First-principles data

GaN(0001) with three F for every four top Ga atoms, ligand transfer F* + Hacac → acac* + HF, which hands acac to a top Ga atom (originally bonded to 3 N and 3 F), 1.40 nm² cell | rev-vdW-DF2//r²SCAN+rVV10 (remark: r2SCAN+rVV10 missed its lab check on barriers; a higher saddle may lie on the way; other bonds change too; the barrier may be largely the molecule's release from another site; the polar slab has an unscreened field) | intrinsic activation energy (relative to the adsorbed reactant) 0.43 eV | transition state energy with respect to the separated reactants -2.07 eV | reverse activation barrier relative to the adsorbed products 0.42 eV
silanol-terminated SiO₂(101) in the α-cristobalite structure, α_OH = 4.9 OH/nm² (single silanols only), reaction O-Mn(EtCp)* + HCOOH → O-Mn(O2CH)* + EtCpH (co-reactant's ligand exchange; following O-H* + Mn(EtCp)2 → O-Mn(EtCp)* + EtCpH; the grafted Mn is bonded to one O and one OH of the surface), 1.63 nm² cell | rev-vdW-DF2//r²SCAN+rVV10 (remark: r2SCAN+rVV10 missed its lab check on barriers) | energy barrier from a local minimum to a saddle point, largest along the path 0.37 eV | E_TS relative to separated reactants -0.49 eV | reverse barrier (largest rise from a minimum to a saddle) 0.75 eV | overall activation energy, largest rise from any state to a later one, with desorption included 0.90 eV
Ge(111) with a full layer of Br, one on each top Ge atom, etch step (*Ge)3GeBr + HCl(g) → (*Ge)2GeBrCl + *GeH (HCl breaking the Ge-Ge back bond), 1.25 nm² cell | HSE06-D3(BJ)//r²SCAN+rVV10 with a ωB97M-V cluster correction (remark: r2SCAN+rVV10 missed its lab check on barriers) | intrinsic activation energy (relative to the adsorbed reactant) 3.60 eV | transition state energy with respect to the separated reactants 3.42 eV | barrier height for the reverse reaction 1.69 eV | overall activation energy, taken as the largest climb from any state to a later one 3.60 eV
beta-Si₃N₄ (0001) surface bearing 6.0 NH₂ and 6.0 NH per nm², etch step (*N)SiF3 + HCl(g) + H2O(g) → *NH + H2O(g) + SiClF3(g) (HCl breaking the last Si-N back bond, with H2O as the proton's relay; once the site has reacted with 2 HF; the site also has a dative bond), 1.50 nm² cell | ωB97M-V//r²SCAN+rVV10 with a CCSD(T) cluster correction (remark: r2SCAN+rVV10 missed its lab check on barriers; a higher saddle may lie on the way; other bonds change too; the reference surface relaxed to a lower form; the saddle covers only a later part of the step) | intrinsic activation energy (relative to the adsorbed reactant) 1.43 eV | transition state energy with respect to the separated reactants 0.06 eV | overall energy barrier, desorption included (largest energy rise from any state to any later state) 1.43 eV
adsorbate-free Ta(110), reaction SiH2Cl* → SiH2* + Cl* (further dissociation; following SiH2Cl2 → SiH2Cl* + Cl*; the grafted Si is bonded to three Ta of the surface), 1.23 nm² cell | r²SCAN+rVV10 (remark: not checked against measurements; its electronic state is in doubt) | reaction barrier 0.42 eV
bare monoclinic HfO2(-111), reaction Sn(NMe2)4 → Sn(NMe2)3* + NMe2* (dissociative adsorption), 1.31 nm² cell | rev-vdW-DF2//r²SCAN+rVV10 (remark: r2SCAN+rVV10 missed its lab check on barriers; a higher saddle may lie on the way; a lower path may exist; crowded by its periodic images; the saddle covers only a later part of the step) | activation barrier from the adsorbed state 0.51 eV | E_TS relative to separated reactants -2.27 eV | overall reaction barrier, maximum energy rise from any state to a subsequent state 0.51 eV
silicon (100)-(2×1) whose dimers each hold one OH and one hydrogen, with all OH on the same side of the row, etch step (*Si)2(*SiH)Si(OH) + HF(g) + HF(g) → (*Si)2SiF(OH) + *SiH2 + HF(g) (HF breaking the Si-Si dimer bond, with a second HF as the proton's relay), 1.18 nm² cell | ωB97M-V//r²SCAN+rVV10 with a CCSD(T) cluster correction (remark: r2SCAN+rVV10 missed its lab check on barriers; a higher saddle may lie on the way; the surface is metastable, as it has a lower form) | intrinsic activation energy (relative to the adsorbed reactant) 2.27 eV | transition state energy with respect to the separated reactants 0.98 eV | reverse activation barrier relative to the adsorbed products 2.88 eV
chlorine-passivated Si₀.₅Ge₀.₅(100)-2×1 surface with a single Cl bonded to every dimer atom, etch step (*Si)GeCl3 + *Ge-Cl → *Si + *Ge + GeCl4(g) (GeCl4 leaving, with a neighbour's Cl; once the site has reacted with 2 Cl2), at the Ge that starts bonded to Cl at 2.18, Cl at 2.18, Cl at 2.19, Cl at 2.78 and Si at 2.53 Å, whose 2.53 Å bond breaks, 1.22 nm² cell | RPBE//r²SCAN+rVV10 (remark: r2SCAN+rVV10 missed its lab check on barriers; a higher saddle may lie on the way; includes the strain of a crowded layer; one random arrangement of the alloy; the saddle covers only a later part of the step) | ΔE‡ relative to the initial state of the path 0.30 eV | overall activation energy (maximum energy rise from any state to any later state, desorption included) 0.30 eV